Simulation summary

[r2SCAN] potassium copper magnesium fluoride (K₃Cu₂MgF₉) (Cmcm): largest atomic moment = 0.74 μB, magnetisation = 0.00 T, lead of parallel spins over the best other order = -29 meV per magnetic atom
[r2SCAN+rVV10] intermetallic K₄Pd (Cmcm): bulk modulus = 5 GPa
[r2SCAN+rVV10] intermetallic ZrPt₃ (R-3m): net magnetic moment = 0.00 μB per atom
[Boltzmann equation in r2SCAN] zinc cobaltite (R3m) (remark: without scattering by electrons or spins): ratio of the best direction's lattice thermal conductivity to the worst's at 300 K by the Boltzmann equation in r2SCAN = 1.15, lattice thermal conductivity in its worst direction at 300 K by the Boltzmann equation in r2SCAN = 18.50 W/(m K), mean lattice thermal conductivity at 300 K by the Boltzmann equation in r2SCAN = 20.32 W/(m K)